Simulation summary

Calculations on cubic BaCaO₆RuSr (F4̄3m) with HSE06 hybrid DFT (remark: not the ground state; doubtful: the cell and its end members may not have kept one structure) yield an energy of mixing ΔE_mix (reference states: Ba₂CaRuO₆ and Sr₂CaRuO₆, both in space group Fm3̄m) of 3.201 meV atom⁻¹.